ωB97M-V/SMD//B3LYP-D4 run on third transition state in the aqueous cleavage of the Si-O bond of Si(OH)3-OH by H2O2 (keeping its O-O bond), 3 further explicit waters, etchant at 1 mol/L, associative path; at this point: Si-O breaks finished: Wiberg index of the scissile Si–O bond to the leaving group = 0.20, IAO charge on the central Si atom = 1.90 e, leaving-oxygen IAO charge = -0.75 e
ωB97M-V/SMD//B3LYP-D4 run on TS2 for Si–O cleavage in Si(OH)₃-OSiH₃ (SiO₂ cluster model) by H₃PO₄ + H₃O⁺ in water, 3 further explicit waters, etchant at 1 mol/L, its parts already together, associative path; at this point: H transfer finished: Wiberg index of the scissile Si–O bond to the leaving group = 0.49, IAO charge on the central Si atom = 1.89 e, leaving-oxygen IAO charge = -0.92 e
ωB97M-V/SMD//B3LYP-D4 run on second intermediate state on the reaction path for Si–O bond rupture by HCl in water-solvated SiF₃-OSi(OH)₃ (cluster model for SiO₂), 3 further explicit waters, etchant at 1 mol/L, its parts already together, associative path; at this point: adduct finished: Wiberg index of the scissile Si–O bond to the leaving group = 0.39, IAO charge on the central Si atom = 1.86 e, leaving-oxygen IAO charge = -0.85 e, Wiberg bond index (WBI) for the new Si-Cl bond = 0.62
ωB97M-V/SMD//B3LYP-D4 run on fourth transition state in the aqueous cleavage of the Si-O bond of Si(OSiH3)2Cl-OSiH3 (a cluster model of SiO2) by water (helped by H3PO4), 3 further explicit waters, etchant at 1 mol/L, associative path; at this point: Si-O breaks finished: Wiberg index of the scissile Si–O bond to the leaving group = 0.19, IAO charge on the central Si atom = 1.76 e, leaving-oxygen IAO charge = -0.87 e
ωB97M-V/SMD//B3LYP-D4 run on the third transition state in the aqueous cleavage of the Si-O bond of Si(OSiH3)(OH)2-OSiH3 (a cluster model of SiO2) by HF with acetic acid, 3 further explicit waters, etchant at 1 mol/L, its parts already together, associative path; at this point: Si-O breaks finished: Wiberg index of the scissile Si–O bond to the leaving group = 0.20, IAO charge on the central Si atom = 1.95 e, leaving-oxygen IAO charge = -0.87 e
ωB97M-V/SMD//B3LYP-D4 run on third transition state in the aqueous cleavage of the Si-O bond of SiF3-OSiH3 (a cluster model of SiO2) by OH⁻ with N(CH3)4⁺, 3 further explicit waters, etchant at 1 mol/L, its parts already together, associative path; at this point: 2 H transfers finished: Wiberg index of the scissile Si–O bond to the leaving group = 0.42, IAO charge on the central Si atom = 1.92 e, leaving-oxygen IAO charge = -0.94 e
ωB97M-V/SMD//B3LYP-D4 run on the first transition state in the aqueous cleavage of the Si-O bond of Si(OSiH3)3-OSiH3 (a cluster model of SiO2) by water, 3 further explicit waters, in pure water, associative path; at this point: Si-O forms finished: Wiberg index of the scissile Si–O bond to the leaving group = 0.70, IAO charge on the central Si atom = 1.88 e, leaving-oxygen IAO charge = -1.01 e, Wiberg bond order of the Si–O bond being formed = 0.25
ωB97M-V/SMD//B3LYP-D4 run on first transition state in the aqueous cleavage of the Si-O bond of Si(NHSiH3)(OSiH3)(OH)-OSiH3 (a cluster model of silicon oxynitride) by acid hydrolysis with H3O⁺, 3 further explicit waters, etchant at 1 mol/L, associative path; at this point: Si-O forms finished: Wiberg index of the scissile Si–O bond to the leaving group = 0.76, IAO charge on the central Si atom = 1.89 e, leaving-oxygen IAO charge = -1.00 e, Wiberg bond order of the Si–O bond being formed = 0.20
ωB97M-V/SMD//B3LYP-D4 run on second intermediate in the aqueous cleavage of the Si-O bond of SiF3-OSiH3 (a cluster model of SiO2) by water (helped by NH3), 3 further explicit waters, etchant at 1 mol/L, associative path; at this point: adduct finished: Wiberg index of the scissile Si–O bond to the leaving group = 0.64, IAO charge on the central Si atom = 1.99 e, leaving-oxygen IAO charge = -1.02 e
ωB97M-V/SMD//B3LYP-D4 run on aqueous Si(OH)3-OB(OH)3⁻, before any attack on the bond shown by the dash (remark: continuum solvation is poor at so high a charge) finished: Wiberg index of the scissile Si–O bond to the leaving group = 0.78, IAO charge on the central Si atom = 1.94 e, leaving-oxygen IAO charge = -0.95 e, highest occupied orbital eigenvalue εH = -10.250 eV, ε_LUMO (orbital may be diffuse) = 0.654 eV
ωB97M-V/SMD//B3LYP-D4 run on first intermediate in the aqueous cleavage of the Si-O bond of SiF3-OGe(OH)3 (a cluster model of SiGe's oxide) by HF with H3O⁺, 3 further explicit waters, etchant at 1 mol/L, its parts already together, associative path; at this point: adduct finished: Wiberg index of the scissile Si–O bond to the leaving group = 0.70, IAO charge on the central Si atom = 2.05 e, leaving-oxygen IAO charge = -0.98 e
ωB97M-V/SMD//B3LYP-D4 run on second intermediate in the aqueous cleavage of the Si-O bond of SiF3-OB(OH)2 (a cluster model of borosilicate glass) by water, 3 further explicit waters, in pure water, associative path; at this point: adduct finished: Wiberg index of the scissile Si–O bond to the leaving group = 0.64, IAO charge on the central Si atom = 2.01 e, leaving-oxygen IAO charge = -0.87 e
ωB97M-V/SMD//B3LYP-D4 run on second intermediate in the aqueous cleavage of the Si-O bond of SiF3-OB(OH)3⁻ (a cluster model of borosilicate glass) by water, 3 further explicit waters, in pure water, associative path; at this point: adduct finished: Wiberg index of the scissile Si–O bond to the leaving group = 0.70, IAO charge on the central Si atom = 1.99 e, leaving-oxygen IAO charge = -0.89 e
ωB97M-V/SMD//B3LYP-D4 run on second transition state in the aqueous cleavage of the Si-O bond of Si(OH)F2-OSiH3 (a cluster model of SiO2) by OH⁻ with N(CH3)4⁺, 3 further explicit waters, etchant at 1 mol/L, its parts already together, associative path; at this point: Si-O breaks finished: Wiberg index of the scissile Si–O bond to the leaving group = 0.14, IAO charge on the central Si atom = 2.01 e, leaving-oxygen IAO charge = -1.03 e
ωB97M-V/SMD//B3LYP-D4 run on second transition state in the aqueous cleavage of the Si-O bond of Si(NHSiH3)(OSiH3)(OH)-OSiH3 (a cluster model of silicon oxynitride) by HF, 3 further explicit waters, etchant at 1 mol/L, associative path; at this point: H transfer finished: Wiberg index of the scissile Si–O bond to the leaving group = 0.66, IAO charge on the central Si atom = 1.86 e, leaving-oxygen IAO charge = -1.01 e
ωB97M-V/SMD//B3LYP-D4 run on the first transition state in the aqueous cleavage of the Si-O bond of SiH2(OH)-OSiH3 (a cluster model of hydrogen silsesquioxane) by HF, 3 further explicit waters, etchant at 1 mol/L, associative path; at this point: Si-F forms and 2 H transfers finished: Wiberg index of the scissile Si–O bond to the leaving group = 0.58, IAO charge on the central Si atom = 1.38 e, leaving-oxygen IAO charge = -1.04 e, Wiberg bond order of the Si–F bond being formed = 0.34
ωB97M-V/SMD//B3LYP-D4 run on second transition state in the aqueous cleavage of the Si-O bond of Si(OH)2-O in the ring Si(OH)2O(SiH2O)2 (a cluster model of strained SiO2) by acid hydrolysis with H3O⁺, 3 further explicit waters, etchant at 1 mol/L, associative path; at this point: H transfer finished: Wiberg index of the scissile Si–O bond to the leaving group = 0.43, IAO charge on the central Si atom = 1.89 e, leaving-oxygen IAO charge = -0.90 e
ωB97M-V/SMD//B3LYP-D4 run on third transition state in the aqueous cleavage of the Si-O bond of Si((CH2)3NH2)(OH)2-OSiH3 (a cluster model of a low-k film or a silane's monolayer) by water, 3 further explicit waters, in pure water, associative path; at this point: Si-O breaks finished: Wiberg index of the scissile Si–O bond to the leaving group = 0.23, IAO charge on the central Si atom = 1.78 e, leaving-oxygen IAO charge = -1.06 e
ωB97M-V/SMD//B3LYP-D4 run on the second transition state in the aqueous cleavage of the Si-O bond of SiF2-O in the ring SiF2O(SiH2O)3 (a cluster model of SiO2) by acid hydrolysis with H3O⁺, 3 further explicit waters, etchant at 1 mol/L, associative path; at this point: H transfer finished: Wiberg index of the scissile Si–O bond to the leaving group = 0.69, IAO charge on the central Si atom = 1.97 e, leaving-oxygen IAO charge = -1.02 e
ωB97M-V/SMD//B3LYP-D4 run on second transition state of Si-O bond breaking during aqueous etching of SiO₂ with H₃PO₄ (modeled by the Si(OSiH₃)₂Cl-OSiH₃ cluster), 3 further explicit waters, etchant at 1 mol/L, associative path; at this point: Si-O breaks and H transfer finished: Wiberg index of the scissile Si–O bond to the leaving group = 0.43, IAO charge on the central Si atom = 1.76 e, leaving-oxygen IAO charge = -0.90 e
ωB97M-V/SMD//B3LYP-D4 run on intermediate in the aqueous cleavage of the Si-O bond of Si(OCH3)2(CH2CH2CH3)-OCH3 by OH⁻, 3 further explicit waters, etchant at 1 mol/L, associative path; at this point: adduct finished: Wiberg index of the scissile Si–O bond to the leaving group = 0.49, IAO charge on the central Si atom = 1.74 e, leaving-oxygen IAO charge = -0.74 e
ωB97M-V/SMD//B3LYP-D4 run on SiO₂ model cluster Si(OSiH₃)F₂-OSiH₃ at the third transition state of its silicon–oxygen bond cleavage by HCl in aqueous medium, 3 further explicit waters, etchant at 1 mol/L, its parts already together, associative path; at this point: Si-O breaks finished: Wiberg index of the scissile Si–O bond to the leaving group = 0.10, IAO charge on the central Si atom = 1.83 e, leaving-oxygen IAO charge = -0.88 e
ωB97M-V/SMD//B3LYP-D4 run on fourth transition state in the aqueous cleavage of the Si-O bond of SiF3-OSi(OH)3 (a cluster model of SiO2) by acid hydrolysis with H3O⁺, 3 further explicit waters, etchant at 1 mol/L, associative path; at this point: Si-O breaks finished: Wiberg index of the scissile Si–O bond to the leaving group = 0.13, IAO charge on the central Si atom = 2.11 e, leaving-oxygen IAO charge = -0.88 e
ωB97M-V/SMD//B3LYP-D4 run on solute Si(NHSiH₃)(OSiH₃)(OH)-OSiH₃ in liquid H2O, before reaction begins at the bond denoted by the dash finished: Wiberg index of the scissile Si–O bond to the leaving group = 0.72, IAO charge on the central Si atom = 1.91 e, leaving-oxygen IAO charge = -1.02 e, highest occupied orbital eigenvalue εH = -9.947 eV, ε_LUMO (orbital may be diffuse) = 0.745 eV